* PtSiS (space group #61): DFT (r2SCAN) cohesive energy with spin-orbit coupling 5.05 eV/atom
* RbPt3AlO8 (space group #8): DFT (r2SCAN) cohesive energy with spin-orbit coupling 4.62 eV/atom
* K2NaIrO6 (space group #225): DFT (r2SCAN) cohesive energy with spin-orbit coupling 3.75 eV/atom
* (2,2'-bipyridine)tetrachloroplatinum(IV) (space group #2): r2SCAN+rVV10 cohesive energy with spin-orbit coupling 4.79 eV/atom
* TaBO4 (space group I41/amd): DFT (r2SCAN) cohesive energy with spin-orbit coupling 7.10 eV/atom
* Ca2TaN3 (space group Cmce): DFT (r2SCAN) cohesive energy with spin-orbit coupling 5.71 eV/atom
* C16H28N2O10PtS4 (space group P-1): r2SCAN+rVV10 cohesive energy with spin-orbit coupling 4.49 eV/atom
* IrSi3P2 (space group #1): DFT (r2SCAN) cohesive energy with spin-orbit coupling 4.94 eV/atom
* CaHf(PO4)2 (space group #62): DFT (r2SCAN) cohesive energy with spin-orbit coupling 6.22 eV/atom
* YTi2TaO8 (space group C2/m): DFT (r2SCAN) cohesive energy with spin-orbit coupling 6.98 eV/atom
* Rb2Y2PtO6 (space group #12): DFT (r2SCAN) cohesive energy with spin-orbit coupling 5.24 eV/atom
* cubic sodium tantalate (space group #221): DFT (r2SCAN) cohesive energy with spin-orbit coupling 6.29 eV/atom